First-principles data

At the r2SCAN+rVV10 level, the band of the antisymmetric Si-C stretch of CH3 bonded to Si (mixed with the rock of CH3 bonded to Si; 2 modes per cell) at the reacting site after the step N-H* + SiMe3Cl → N-SiMe3* + HCl on β-Si3N4(0001) surface terminated with 6.0 NH2 and 6.0 NH per nm² (1.5 nm² surface cell) (remark: the product may have lower forms) shows a mean bond distance of the stretching bonds of 1.873 angstrom and an axial component of the bond's Cartesian interatomic force constant of 14.4 eV/Å².